Computed values

r2SCAN+rVV10 gives NO adsorbed on Si(110)-(1×1)-H with monolayer H termination of the top Si atoms (coverage 0.80 per nm², intact) (remark: not checked against measurements; at best metastable, as a reacted form is lower in r2SCAN+rVV10) an adsorption energy, negative when adsorption is favourable of -0.12 eV.

RPBE-D3//r2SCAN+rVV10 predicts that EtCOOH adsorbed on bare monoclinic HfO2(-111) (coverage 0.76 per nm², intact) (remark: at best metastable, as a reacted form is lower in r2SCAN+rVV10; a bond of the surface opens) has an adsorption energy, negative when adsorption is favourable of -1.27 eV.